Calculated properties

Ba$_2$InTiSe$_5$ (Cmc2$_1$) | DFT-HSE06 | theoretical VBM–CBM gap: 2.00 eV
Sr9Ni7O21 (R-3c) | DFT-HSE06 | theoretical VBM–CBM gap: 2.66 eV
BaCaMoF$_7$ (P2$_1$/c) | r2SCAN+U | theoretical VBM–CBM gap: 4.95 eV
Mn3O4F2 (P21/c) | DFT-HSE06 | theoretical VBM–CBM gap: 0.00 eV
Sr3Al2(SeO3)6 (R-3c) | DFT-HSE06 | theoretical VBM–CBM gap: 5.39 eV
Sc$_3$CrAl$_3$Ge$_2$ (P$\bar{6}$2m) | DFT-r2SCAN | theoretical VBM–CBM gap: 0.00 eV
Ba$_5$H$_4$S$_2$ (R$\bar{3}$m) | DFT-HSE06 | theoretical VBM–CBM gap: 0.00 eV
CoRuIr4 (Cmc21) | DFT-r2SCAN | theoretical VBM–CBM gap: 0.00 eV
EuZn$_2$Sn$_2$ (P4/nmm) | DFT-r2SCAN | theoretical VBM–CBM gap: 0.00 eV
C$_{10}$H$_{12}$Br$_6$N$_4$O (Fdd2) | DFT-HSE06 | theoretical VBM–CBM gap: 4.52 eV
ordered PdIn$_{0.5}$Ga$_{0.5}$ (P4/mmm) | DFT-r2SCAN | theoretical VBM–CBM gap: 0.00 eV
GdYbAgS$_3$ (C2/m) | DFT-HSE06 | theoretical VBM–CBM gap: 0.76 eV
SrTi$_2$Pt$_2$ (I4/mmm) | DFT-r2SCAN | theoretical VBM–CBM gap: 0.00 eV
cesium hexachlorogermanate (Fm$\bar{3}$m) | GW (G0W0 from r2SCAN) | theoretical VBM–CBM gap: 5.02 eV
monoclinic C₁₀H₁₁CoNO₈ (P2₁) | DFT-HSE06 | theoretical VBM–CBM gap: 3.47 eV
C$_{12}$H$_{28}$Cl$_2$CuN$_4$O$_{10}$ (P$\bar{1}$) | DFT-HSE06 | theoretical VBM–CBM gap: 3.65 eV
CaMnRuAs$_2$ (I$\bar{4}$m2) | DFT-HSE06 | theoretical VBM–CBM gap: 0.00 eV
SrMnSi2O6 (C2/c) | DFT-HSE06 | theoretical VBM–CBM gap: 4.77 eV
FrHPo (Amm2) | r2SCAN+rVV10 | theoretical VBM–CBM gap: 0.00 eV
SrPbSn$_2$Se$_4$ (P2/m) | DFT-HSE06 | theoretical VBM–CBM gap: 0.54 eV
MgInGa (P$\bar{6}$2m) | DFT-r2SCAN | theoretical VBM–CBM gap: 0.00 eV
CdPaBr$_6$ (C2/m) | DFT-HSE06 | theoretical VBM–CBM gap: 2.79 eV
Sc$_2$Fe$_2$Ga$_2$C (C2/m) | DFT-r2SCAN | theoretical VBM–CBM gap: 0.00 eV
Fr2RbNbTe4 (I-42m) | DFT-HSE06 | theoretical VBM–CBM gap: 1.88 eV
KSnS$_4$ (P2$_1$/c) | r2SCAN+rVV10 | theoretical VBM–CBM gap: 1.69 eV [expt.: band gap 2.16 eV (monoclinic)]
NpFe (Fd-3m) | DFT-r2SCAN | theoretical VBM–CBM gap: 0.00 eV
C$_{10}$H$_{16}$Cl$_4$N$_6$Pd (P$\bar{1}$) | r2SCAN+rVV10 | theoretical VBM–CBM gap: 1.43 eV
CsRb$_2$AgS$_2$ (Pnnm) | DFT-HSE06 | theoretical VBM–CBM gap: 3.31 eV
Pd$_4$Cu$_3$Bi (P4/mmm) | DFT-r2SCAN | theoretical VBM–CBM gap: 0.00 eV
Ba$_6$PSe$_2$Cl$_3$ (C2/m) | DFT-HSE06 | theoretical VBM–CBM gap: 0.00 eV
Tl$_2$Mn$_2$Br$_7$ (P$\bar{1}$) | DFT-HSE06 | theoretical VBM–CBM gap: 0.47 eV
Tl$_2$In$_2$TeSe$_3$ (Fmm2) | r2SCAN+rVV10 | theoretical VBM–CBM gap: 0.85 eV